{"formula": "orthorhombic MnNbAs", "sg": "Pnma", "xc": "r2SCAN", "largest spin moment within a sphere [μB]": 2.94, "mean spin splitting in the top 1 eV of filled states [eV]": 0.076, "mean spin splitting in the bottom 1 eV of empty states [eV]": 0.071, "largest spin polarisation of a current [%]": 8, "best other order less best altermagnet [meV per magnetic atom]": 13}